Calculated properties

wurtzite Al0.75Sc0.25N alloyed with Ga at 8.33% of the cation sites, (0001) film at -1% biaxial strain, one quasi-random Al32Sc12Ga4N48 cell by r2SCAN+rVV10 (remark: not checked against measurements) -> piezoelectrically stiffened longitudinal sound velocity along the c axis 9.29 km/s
wurtzite Al0.75Sc0.25N with O on 6.25% of the anion sites and compensating vacancies on 2.08% of the cation sites, stress-free, one quasi-random Al35Sc12N45O3 cell by r2SCAN+rVV10 -> piezoelectrically stiffened longitudinal sound velocity along the c axis 9.36 km/s